Computed values

With r2SCAN, we obtain for potassium nickel(IV) periodate (KNiIO6) [P312] a vibrational free energy at 50 K of 74 meV atom⁻¹, a vibrational free energy at 100 K of 73 meV atom⁻¹, a vibrational free energy at 200 K of 64 meV atom⁻¹, a vibrational free energy at 298 K of 49 meV atom⁻¹, a vibrational free energy at 600 K of -31 meV atom⁻¹ and a vibrational free energy at 1000 K of -191 meV atom⁻¹.
Calculations on n-type carriers in In2MoO6 [P4_2/mnm] with r²SCAN + spin-orbit coupling yield a Seebeck coefficient (1e+18 cm⁻³ doping, 300 K) of -457 uV/K, a Seebeck coefficient (1e+19 cm⁻³ doping, 300 K) of -263 uV/K, a Seebeck coefficient (1e+20 cm⁻³ doping, 300 K) of -102 uV/K and a Seebeck coefficient (1e+21 cm⁻³ doping, 300 K) of -30 uV/K.
Calculations on CaC4O4 [I41/amd] with r2SCAN yield a distance between nearest carbon atoms of 1.21 Å, a NN C–O separation of 1.26 Å and a NN Ca–O separation of 2.35 Å.
Calculations on La3CuGeS7 [P63] with r2SCAN (remark: signs depend on the cell's orientation) yield a Pockels tensor component r33 of -0.71 pm/V, a Pockels tensor component r51 of -0.51 pm/V, a Pockels tensor component r13 of -0.30 pm/V and a Pockels tensor component r41 of 0.20 pm/V.